* α-cristobalite SiO₂(101) surface with 4.9 single silanol groups per nm², band of the O-H stretch of OH bonded to Si (2 modes per cell) at the reacting site before the step Mo(CO)6 → Mo(CO)5* + CO, cell area 1.6 nm²: DFT-PBEsol (remark: not checked against measurements; rough, from few k-points) sum of the two in-plane components of the infrared intensity per cell 810 km/mol
* clean Si(111)-2×2 with adatoms, band of the wag of BH2 bonded to Si (one mode per cell) at the reacting site after the step BH3(g) → BH2* + H* (at an adatom and the nearest rest atom (bare Si and bare Si)), cell area 1.5 nm²: r2SCAN+rVV10 (remark: not checked against measurements; this method's intensities are noisy on Si and Ge, and weak ones by twofold or more; the product may have lower forms) per-cell infrared absorption intensity for light polarized normal to the surface 4.3 km/mol